crystal & system & theory & remark & result \\
\hline
bare (0001) face of ruthenium & reaction Hf(NMe2)4 → Hf(NMe2)3* + NMe2* (Hf(NMe2)4 = tetrakis(dimethylamido)hafnium) at a full inhibitor layer of butanoic acid (bound by nPrCOOH → C4H7O2* + ½ H2; 6.3 per nm²), less one molecule per cell,, A = 1.57 nm², P = 10 Pa & transition-state theory on optB88-vdW//r2SCAN+rVV10 & not checked against measurements; from a constrained structure, not a true saddle; the final products' energy is unknown; with estimated vibrations & log10 of the net turnover frequency in s⁻¹ at 150 °C, neglecting competing reactions -53.9; log10 of the net turnover frequency in s⁻¹ at 250 °C, neglecting competing reactions -44.9; log10 of the net turnover frequency in s⁻¹ at 350 °C, neglecting competing reactions -38.7 \\
amorphous Si₃N₄ surface with 4.3 NH₂ nm⁻² and 4.3 NH nm⁻² & reaction N-H* + HfCp(NMe2)3 → N-Hf(C5H5)(NMe2)2* + HNMe2 (HfCp(NMe2)3 = (cyclopentadienyl)tris(dimethylamido)hafnium) at a full inhibitor layer of butyltrihydroxysilane (bound by Si(nBu)(OH)3 + NH2* → SiC4H11O3* + NH3; 3.4 per nm²), A = 1.16 nm², P = 10 Pa & transition-state theory on rev-vdW-DF2//r2SCAN+rVV10 & not checked against measurements; from a constrained structure, not a true saddle; its edge-sharing tetrahedra may be unusually reactive; one patch of a glass that a learned potential made; the final products' energy is unknown; the slab has a lower form; with estimated vibrations & log10 of the net turnover frequency in s⁻¹ at 150 °C, neglecting competing reactions -82.5; log10 of the net turnover frequency in s⁻¹ at 250 °C, neglecting competing reactions -67.5; log10 of the net turnover frequency in s⁻¹ at 350 °C, neglecting competing reactions -57.4 \\
methylated amorphous SiO2 (a model of SiOCH), with 2.8 Si-CH3 and 1.4 OH per nm², carrying the product of O-H* + RuCpEt(CO)2 → O-RuEt(CO)2* + CpH & reaction RuEt(CO)2* + H2 → RuH(CO)2* + C2H6, A = 1.45 nm², P = 10 Pa & transition-state theory on r2SCAN+rVV10 & not checked against measurements; one patch of a glass that a learned potential made; the adsorbed molecule has a nearly broken bond; the slab may have a lower form & log10 of the net turnover frequency in s⁻¹ at 150 °C, neglecting competing reactions 1.5; log10 of the net turnover frequency in s⁻¹ at 250 °C, neglecting competing reactions 1.5; log10 of the net turnover frequency in s⁻¹ at 350 °C, neglecting competing reactions 1.6; log10 of the net turnover frequency in s⁻¹ at 450 °C, neglecting competing reactions 1.6 \\
amorphous HfO₂ with 6.7 OH/nm² & reaction O-H* + HfCpCl3 → O-HfCl3* + CpH (HfCpCl3 = trichloro(cyclopentadienyl)hafnium) at a full inhibitor layer of bis(dimethylamino)dimethylsilane (bound by SiMe2(NMe2)2 + H* → SiC4H12N* + C2H7N; 1.7 per nm²), A = 1.19 nm², P = 10 Pa & transition-state theory on optB88-vdW//r2SCAN+rVV10 & not checked against measurements; one patch of a glass that a learned potential made; with estimated vibrations & log10 of the net turnover frequency in s⁻¹ at 150 °C, neglecting competing reactions -7.9; log10 of the net turnover frequency in s⁻¹ at 250 °C, neglecting competing reactions -6.8; log10 of the net turnover frequency in s⁻¹ at 350 °C, neglecting competing reactions -6.0 \\